First-principles data

formula  symmetry  system  theory  remark  result
Ti5Al2C3 MAX phase  -  -  r2SCAN  -  theoretical bandgap energy 0.0 eV
rhombohedral magnesium aluminum bismuth oxide (Mg2AlBiO6)  R3  +0.8% biaxial strain parallel to (0001)  PBEsol  -  theoretical Eg (direct) 1.621 eV
monoclinic Cs4ZnCdSb2H2  Pm  uniaxial strain ε = -1% along [001]  PBEsol  doubtful  direction-averaged hole mass mh (harmonic mean) 0.395 m_0
tetragonal sodium lanthanum niobium oxide (NaLaNb2O6)  P4/mmm  -  r2SCAN  -  formation enthalpy -3.0 eV/atom
orthorhombic Cu2FeGeSe4  Pmn21  -  PBEsol  not the ground state  average volume per atom 21 A^3/atom
Ca2Fe2N3  C2/m  -0.8% uniaxial strain along [010]  r2SCAN  -  lattice constant a 9.851 Å; b 3.236 Å; unit-cell edge length c 5.596 Å; volumetric mass density 4.530 g/cm³; average nearest-neighbor distance 2.004 Å; minimum first-shell coordination distance d_min of N 1.795 Å
orthorhombic intermetallic VMnCoCu  Pmmm  -  LDA  doubtful; without LO-TO splitting  highest Γ-point phonon frequency 309 1/cm
tetragonal intermetallic AgPtAu6  I4/mmm  -  PBEsol  -  average volume per atom 17 A^3/atom
SOCl2  P21/c  at 4 GPa  HSE03  -  theoretical bandgap energy 4.6 eV
monoclinic zirconium platinum silicide (Zr3Pt2Si4)  C2/m  +0.75% biaxial strain parallel to (010)  r2SCAN  -  density of electronic states g(E) within roughly 0.2 eV on either side of the Fermi level 0.276 states/eV per atom; strain energy 1.440 meV atom⁻¹; mean biaxial stress (tension positive) 1.754 GPa
tetragonal CO2  P42/mnm  under an applied pressure of 4 GPa  HISS  -  electron effective mass 0.88 m_0
trigonal In3PAsSb  P3m1  -  PBEsol  without LO-TO splitting  highest Γ-point phonon frequency 299 1/cm